{"formula": "the Mo vacancy on Si-terminated C11b MoSi2(112)", "case": "top atoms shifted to the lowest form found in the cut's own cell", "xc": "r2SCAN + transition-state theory with r2SCAN vibrations", "remark": "this method missed its lab check on pure metals' adatoms; its lowest form is Si vacancy plus Mo vacancy plus Si adatom; a lower path may exist; a lower form of the defect may exist; may depend on the cell's size; uses lower magnetic states in which it wasn't relaxed; this form of the face wouldn't be stable in equilibrium; may not be converged with the cell's size", "lg(δD) for surface mass transport, δD in cm³/s, T = 100 °C, across [11-1], stoichiometric crystal": -83.7, "lg(δD) for surface mass transport, δD in cm³/s, T = 300 °C, across [11-1], stoichiometric crystal": -57.0, "lg(δD) for surface mass transport, δD in cm³/s, T = 400 °C, across [11-1], stoichiometric crystal": -49.6}